First-principles data

The point defect O_S (5-fold site) in Sc3S4 (P-1, no. 2) (1 in every 16 substituted) was studied in DFT-HSE06 (remark: doubtful: this method may have relaxed the cell to another structure than the given one), where its density of states within about 0.4 eV of the Fermi level equals 0.224 states/eV per atom.

Within DFT-PBEsol, the point defect Pt_Ni in δ-Al3Ni2 (P-3m1, no. 164) (1 in every 12 substituted) is found to have a density of states within about 0.4 eV of the Fermi level of 0.289 states/eV per atom.

TiRuCoGe (F-43m, no. 216) was studied in DFT (LDA), where its density of states within about 0.4 eV of the Fermi level equals 0.764 states/eV per atom, its spin polarisation near the Fermi level equals 26.05 % and its largest spin moment on one atom equals 0.716 μB.

Within DFT-HSE06, a neutral Ga vacancy (site 2 of 3) in Y2RuIr3Ga4 (P-4m2) (30-atom cell) is found to have a density of states within about 0.4 eV of the Fermi level of 0.400 states/eV per atom.

The point defect K_Sr (next to 1 Au and 2 Pd) in Sr8Pd5Au (I-4, no. 82) (1 in every 16 substituted) was studied in r2SCAN+SOC, where its density of states within about 0.4 eV of the Fermi level equals 0.436 states/eV per atom.

Si substituting for C in V4SnC2Se (P-6m2) (1 in 8) was studied in DFT-HSE06, where its density of states within about 0.4 eV of the Fermi level equals 0.372 states/eV per atom.

Mg3Y2Cu2 (Cmmm, no. 65) was studied in rev-vdW-DF2, where its density of states within about 0.4 eV of the Fermi level equals 0.686 states/eV per atom.

Within rVV10, W3ZrS6Te2 (Imm2, no. 44) is found to have a density of states within about 0.4 eV of the Fermi level of 0.440 states/eV per atom.

The neutral point defect Ni_Ir in NbIrNi4 (F-43m, no. 216) (simulation box of 24 atoms) was studied in HISS, where its density of states within about 0.4 eV of the Fermi level equals 0.538 states/eV per atom.

Rh substituting for Hf in 1T-HfTe2 (P-3m1) (1 in 9) was studied in rVV10, where its density of states within about 0.4 eV of the Fermi level equals 0.259 states/eV per atom.

Within HISS, the point defect Cl_P in V3P (Pm-3n, no. 223) (1 in every 8 substituted) is found to have a density of states within about 0.4 eV of the Fermi level of 0.285 states/eV per atom.

VNi (Pmma, no. 51) was studied in DFT-PBEsol, where its density of states within about 0.4 eV of the Fermi level equals 1.148 states/eV per atom, its largest spin moment on one atom equals 0.001 μB and its spin polarisation near the Fermi level equals -1.17 %.

Mo3Pb (Pm-3n, no. 223) was studied in MS-PBEl, where its density of states within about 0.4 eV of the Fermi level equals 0.625 states/eV per atom.

Within DFT-HSE06, Au6Cu3Ga2 (P-1, no. 2) is found to have a density of states within about 0.4 eV of the Fermi level of 0.239 states/eV per atom.

Within DFT-r2SCAN, As substituting for N (next to 3 Hf and 3 Sc) in Sc5Hf3N8 (R-3m) (1 in 16) is found to have a density of states within about 0.4 eV of the Fermi level of 0.210 states/eV per atom.

Within DFT-r2SCAN, Ta2NbB6 (P-31m) is found to have a density of states within about 0.4 eV of the Fermi level of 0.309 states/eV per atom.

Sr2InAs2 (Cc, no. 9) was studied in DFT-HSE06, where its density of states within about 0.4 eV of the Fermi level equals 0.205 states/eV per atom.

Within HISS, GeSi5C6 (Cm, no. 8) is found to have a density of states within about 0.4 eV of the Fermi level of 0.057 states/eV per atom.

Within TM, Co substituting for Cu in YCuBC (P4/nmm) (1 in 8) is found to have a density of states within about 0.4 eV of the Fermi level of 0.315 states/eV per atom.

The neutral point defect Pd_Y (site 1 of 2) in Y3RhPd2InSn2 (Cm, no. 8) (simulation box of 27 atoms) was studied in DFT-HSE06, where its density of states within about 0.4 eV of the Fermi level equals 0.439 states/eV per atom.

Within r2SCAN+D3(BJ), the point defect P_Te (site 2 of 3) in 1T'-tantalum ditelluride (1 in every 18 substituted) (remark: doubtful: the cells may differ in a second way, such as a distortion that only some of them made, so their differences needn't come from the stated change) is found to have a density of states within about 0.4 eV of the Fermi level of 0.367 states/eV per atom.

Within r2SCAN+rVV10, Si substituting for Ga in Ir2ZnGa (Fm-3m) (1 in 8) is found to have a density of states within about 0.4 eV of the Fermi level of 0.241 states/eV per atom.

Within DFT-PBEsol, ordered YSi1.5Ge1.5 (C2/m, no. 12) is found to have a density of states within about 0.4 eV of the Fermi level of 0.349 states/eV per atom, a shear modulus (Hill average) of 60.81 GPa, a Young's modulus (Hill average) of 148.5 GPa, a Poisson's ratio (Hill average) of 0.221, a longitudinal speed of sound in a polycrystal of 5.720 km/s and a transverse speed of sound in a polycrystal of 3.423 km/s.

Within TM, Y5Ge6 (Cmmm) is found to have a density of states within about 0.4 eV of the Fermi level of 0.442 states/eV per atom.

The neutral point defect Nb_Sc in Sc2NbZn (P4/mmm, no. 123) (simulation box of 32 atoms) was studied in DFT-PBEsol, where its density of states within about 0.4 eV of the Fermi level equals 0.977 states/eV per atom.

Within optB88-vdW, Ti substituting for Nb in NbIr (P4/mmm) (1 in 16) is found to have a density of states within about 0.4 eV of the Fermi level of 0.859 states/eV per atom.

Within HISS, a neutral Ga-on-Ag antisite in AgInGa2 (P4/mmm) (32-atom cell) is found to have a density of states within about 0.4 eV of the Fermi level of 0.307 states/eV per atom.

Within DFT-PBEsol, the point defect Pb_Sn in La3Sn4Bi (I4/mcm, no. 140) (1 in every 16 substituted) is found to have a density of states within about 0.4 eV of the Fermi level of 0.591 states/eV per atom.

The point defect Ni_Al in ytterbium dialuminide (Fd-3m, no. 227) (1 in every 16 substituted) was studied in DFT-PBEsol, where its density of states within about 0.4 eV of the Fermi level equals 3.011 states/eV per atom.

Within DFT-r2SCAN, a neutral Al vacancy (next to 6 Al and 6 Nb) in TiNbAlN (P-6m2) (32-atom cell) is found to have a density of states within about 0.4 eV of the Fermi level of 0.469 states/eV per atom.

Pt substituting for Co in Zr6CoSi2 (P31m) (1 in 6) was studied in DFT-PBEsol, where its density of states within about 0.4 eV of the Fermi level equals 1.008 states/eV per atom.

Within HSEsol, Hf3Ta2NbC6 (P3m1, no. 156) is found to have a density of states within about 0.4 eV of the Fermi level of 0.201 states/eV per atom.